According to WC, GeO8SiTi2 [I-4, tetragonal] (remark: doubtful: it includes the strain energy of another functional's geometry) has a formation energy of -2.55 eV atom⁻¹.

According to HSE06 hybrid DFT, MgRu2Ta [P4/mmm, tetragonal] has a formation energy of -0.52 eV atom⁻¹.

According to DFT (PBEsol), Ca2Co2Mg [Immm, orthorhombic] has a formation energy of 0.18 eV atom⁻¹.

At the LAK level, Cr6GaPd [Pm-3, cubic] (remark: doubtful: it includes the strain energy of another functional's geometry) shows a formation energy of 0.62 eV atom⁻¹.

According to LAK, Al4HfSc [F-43m, cubic] (remark: doubtful: it includes the strain energy of another functional's geometry) has a formation energy of -0.52 eV atom⁻¹.

According to PET-OMat-S (machine-learned potential), CoMn5 [Cmmm, orthorhombic] has a formation energy of -0.04 eV atom⁻¹.

According to MACE-MPA-0 (machine-learned potential), Al4SbSe3 [I4/mmm, tetragonal] has a formation energy of -0.36 eV atom⁻¹.

At the r2SCAN meta-GGA level, As3Cs4Tl [Pmm2, orthorhombic] shows a formation energy of -0.48 eV atom⁻¹.

At the SG4 level, CdInSbTe [R3m, rhombohedral] shows a formation energy of -0.16 eV atom⁻¹.

According to DFT (PBEsol), Pt7Rh2 [Fmmm, orthorhombic] has a formation energy of -0.01 eV atom⁻¹.

According to rVV10, BrCN [R3m, rhombohedral] has a formation energy of 0.30 eV atom⁻¹. In experiments on BrCN (Pmmn), the formation enthalpy is 33.58 kcal/mol (298 K).

According to DFT (PBEsol), In3Ir2RhZr3 [P-62m, hexagonal] has a formation energy of -0.67 eV atom⁻¹.

At the SCAN+rVV10 level, CBr3F3Si [C2/m] (remark: doubtful: it includes the strain energy of another functional's geometry) shows a formation energy of -1.40 eV atom⁻¹.

According to DFT (PBEsol), GePb4S2Se3 [R-3m, rhombohedral] has a formation energy of -0.48 eV atom⁻¹.

At the r2SCAN meta-GGA level, La2SSe2 [C2/m, monoclinic] shows a formation energy of -2.31 eV atom⁻¹.

At the DFT-LDA level, Ge2Rh2U [P4/nmm, tetragonal] (remark: not the ground state; doubtful: it includes the strain energy of another functional's geometry) shows a formation energy of -0.47 eV atom⁻¹.

According to DFT (PBEsol), Au4MgSb2 [P42/mnm, tetragonal] has a formation energy of -0.07 eV atom⁻¹.

At the HSE06 hybrid DFT level, La2Cu2S5 [P42/m] shows a formation energy of -1.34 eV atom⁻¹.

At the AM05 level, WRuCu [I4mm] shows a formation energy of 0.20 eV atom⁻¹.

At the DFT (PBEsol) level, Zr6VSb2 [P-62m] shows a formation energy of -0.48 eV atom⁻¹.

At the r2SCAN meta-GGA level, high-pressure O3U shows a formation energy of -3.22 eV atom⁻¹. In the lab, O3U (phase not stated) shows a formation enthalpy of -294 kcal/mol (298 K).

According to r2SCAN meta-GGA, AsOS2Y3 [C2/m, monoclinic] has a formation energy of -2.48 eV atom⁻¹.

According to HSE06 hybrid DFT, MgSn5Se6 [C2/m] has a formation energy of -0.54 eV atom⁻¹.

According to DFT (PBEsol), Pb3VN3 [Cmcm] has a formation energy of 0.18 eV atom⁻¹.